{"formula": "TaSb4", "sg": "C2/c", "xc": "rMS-RPBEl", "density of states within about 0.2 eV of the Fermi level [states/eV per atom]": 0.456}
{"formula": "YSc₅WO₁₂", "sg": "P1", "case": "-2% biaxial strain in the (001) plane", "xc": "r2SCAN", "static dielectric constant": 26.8}